Compound	Space group	experimental value	Functional	Result
cubic ZnC2N2	#215	refractive index 1.47 (C3, cubic, at 589 nm)	r2SCAN, of the electrons alone, at long wavelengths	refraction index 1.486; birefringence δ 0.000
PdLiTe	#216	-	r²SCAN	theoretical density 6.74 g/cm³; signed distance to the hull of all other phases (positive above) 57 meV atom⁻¹; E_coh 3.36 eV atom⁻¹; Fermi-level density of states 0.49 per eV per atom